slab model of the monoclinic Hf0.5Zr0.5O2 (-111) surface (P21/c, free-standing, 6 cation layers), Hf and Zr in alternate planes, bare, doped with 1 Si for Hf per 44 Å² cell, dopants in the second cation layer by LDA on r²SCAN+rVV10 geometries (remark: not checked against measurements) => energy of solution of silicon from α-cristobalite, releasing monoclinic HfO2 1.926 eV per Si, change in vacuum-level discontinuity on dopant incorporation (surface near the dopants minus remote surface) -0.35 eV
a free-standing (-111) film of 6 cation layers cut from monoclinic (P21/c) ZrO2, bare, doped with 1 Si for Zr per 44 Å² cell, dopants in the middle layers by one-shot HSE06 on r²SCAN+rVV10 orbitals and geometries (remark: not checked against measurements) => energy of solution of silicon from α-cristobalite, releasing monoclinic ZrO2 2.200 eV per Si
slab model of the monoclinic HfO2 (-111) surface (P21/c, free-standing, 6 cation layers), 2×1 cell, bare, doped with 1 Si for Hf per 87 Å² cell, dopants in the second cation layer by PBEsol on r²SCAN+rVV10 geometries (remark: not checked against measurements) => energy of solution of silicon from α-cristobalite, releasing monoclinic HfO2 1.958 eV per Si, change in vacuum-level discontinuity on dopant incorporation (surface near the dopants minus remote surface) -0.05 eV